r²SCAN gives GaCu2Pd3 [Cmmm, #65] a DOS at the Fermi level of 0.27 per eV per atom. r2SCAN+rVV10 gives AgB2F8 [C2/m, #12] (remark: elastically unstable) a C46 of -2.8 GPa. r²SCAN gives Ac3CmZr4O14 [R-3m, #166] a Bader volume averaged over Ac sites of 20.9 Å³, an average Bader volume of Cm of 17.8 Å³, a Bader volume averaged over Zr sites of 10.3 Å³ and a Bader volume averaged over O sites of 14.6 Å³. r²SCAN gives Bi2TaO5F [Pca21] an energy above the convex hull of 0.0 meV per atom, a cohesive energy (E_coh) of 5.33 eV per atom, a ρ_calc of 9.47 g cm⁻³ and a heat of formation with spin-orbit effects included of -2.157 eV per atom.